DFT results

r2SCAN meta-GGA predicts that YMg9Pd3 (space group C2/m) has an unscreened intraband plasma energy of 4.07 eV, a minimum unscreened ħω_p over polarizations of 3.76 eV, a lowest plasmon energy of 11.06 eV, a −ε$_1$/ε$_2$ at 633 nm of 1.2, an absorptance averaged over the solar spectrum in the opaque limit of 26 % and a daylight transmission at 10 nm thickness of 39 %.
r²SCAN+U gives lutetium nickelate (space group Imma) a Lu 5d PDOS per atom integrated over occupied states of 1.2, a centre of gravity of the occupied Lu 5d states with respect to the Fermi energy of -3.82 eV, a Lu 4f PDOS per atom integrated over occupied states of 14, a centre of gravity of the occupied Lu 4f states with respect to the Fermi energy of -2.98 eV, a Ni 3d PDOS per atom integrated over occupied states of 8.1 and a centre of gravity of the occupied Ni 3d states with respect to the Fermi energy of -3.82 eV.
HSE06 hybrid DFT predicts that monoclinic U3PdNa4N8 (space group No. 12) has a theoretical band-gap energy of 2.04 eV.
r2SCAN meta-GGA predicts that Ra$_2$ScTaO$_6$ (space group Fm$\bar{3}$m) has an effective mass of electrons of 0.71 m_e.
r2SCAN meta-GGA gives Mg$_{12}$In$_5$Bi$_2$ (space group C2/m) a plasma energy of 3.71 eV, a Fermi velocity v$_F$ (rms) of 5.69 ×10⁵ m/s, a product of resistivity and mean free path of 22.0 ×10⁻¹⁶ Ω m², a minimum plasma energy ħω_p of 3.52 eV, a largest principal plasma frequency of 4.06 eV and a resistivity–mean free path product along the best axis of 18.9 ×10⁻¹⁶ Ω m².
r²SCAN+rVV10 predicts that SrScBi (space group I4/mmm) has an unsigned on-site spin magnetic moment (Sc, w/ SOC) of 0.58 Bohr magnetons and a total spin magnetization with SOC of 0.88 μB per formula unit.
r2SCAN meta-GGA predicts that NiCu4Sn (space group Pmmn) has a mean Bader charge on nickel atoms of -0.15 e, a mean Bader charge on copper atoms of -0.05 e and a mean Bader charge on tin atoms of 0.33 e.
r²SCAN+rVV10 gives Sr$_2$Ni (space group Pnma) an average volume of strontium atoms by Bader partitioning of 37.5 Å^3 and an average volume of nickel atoms by Bader partitioning of 33.9 Å^3.
r2SCAN meta-GGA gives YSc$_2$S$_3$ (space group Immm) a mean Bader charge on yttrium atoms of 1.73 e, a mean Bader charge on scandium atoms of 1.62 e and a mean Bader charge on sulfur atoms of -1.66 e.
r2SCAN meta-GGA predicts that Y$_2$ScGaO (space group P4/mmm) (remark: metallic, and in good metals electrons carry most of the heat) has a K/G of 1.70, a speed of longitudinal sound waves of 5.66 km/s, a sound velocity v$_T$ (shear mode) of 3.25 km/s, an average sound velocity of 3.61 km/s, a characteristic Debye temperature Θ of 401 K and a minimal lattice thermal conductivity (k$_{min}$) of 0.94 W/m-K.
r2SCAN meta-GGA predicts that Sc$_5$NbCo$_6$ (space group Immm) has a density of states at the Fermi level of 0.33 per eV per atom.
r2SCAN meta-GGA gives Gd$_2$In (space group P6$_3$/mmc) an elastic stiffness C11 of 91.3 GPa, an elastic stiffness C12 of 52.5 GPa, an elastic stiffness C13 of 23.8 GPa, an elastic stiffness C33 of 103 GPa and an elastic stiffness C44 of 27.2 GPa.